Zr5TiN6 in C2/m, Hf substituting for Zr (site 1 of 3), 1 in 15 / mBEEF / electronic density of states near the Fermi level (within about 0.4 eV) 0.375 states/eV per atom
Cu3SbSe4 in Pmn21, no. 31, V_Sb^× center, cell size N_atoms = 32 / HSE06 / electronic density of states near the Fermi level (within about 0.4 eV) 0.372 states/eV per atom
CoZr2Sc in Pnma, no. 62 / PBEsol / electronic density of states near the Fermi level (within about 0.4 eV) 1.118 states/eV per atom
Zn2Co2ZrHf in Pm, no. 6 / MS-PBEl / electronic density of states near the Fermi level (within about 0.4 eV) 0.579 states/eV per atom
V2AlC MAX phase in P63/mmc, Si substituting for C, 1 in 8 / LDA / electronic density of states near the Fermi level (within about 0.4 eV) 0.612 states/eV per atom
TiWTa2C4 in Cmmm, no. 65, Ta_W^× center, cell size N_atoms = 32 / r2SCAN+SOC / electronic density of states near the Fermi level (within about 0.4 eV) 0.309 states/eV per atom
Zr4NiP in P4/mcc, Pt substituting for Ni, 25% Pt / PBEsol / electronic density of states near the Fermi level (within about 0.4 eV) 0.894 states/eV per atom
PtTa in Pmma, no. 51, Al_Pt center, 1 in every 16 substituted / PBEsol / electronic density of states near the Fermi level (within about 0.4 eV) 0.725 states/eV per atom
Ta3Hf4C7 in C2/m, no. 12 / r2SCAN / electronic density of states near the Fermi level (within about 0.4 eV) 0.230 states/eV per atom
Bi3Pd2Ba in R-3m, no. 166 / vdW-DF2 / electronic density of states near the Fermi level (within about 0.4 eV) 0.409 states/eV per atom
L21 GaCo2Fe, Cd_Co center, 1 in every 16 substituted / LDA / electronic density of states near the Fermi level (within about 0.4 eV) 0.800 states/eV per atom / spin polarization near the Fermi level -42.93 % / M_tot per cell 38.45 Bohr magnetons / maximum local spin moment 2.679 Bohr magnetons
Ta3HfC4 in Cmmm, no. 65 / optB88-vdW / electronic density of states near the Fermi level (within about 0.4 eV) 0.296 states/eV per atom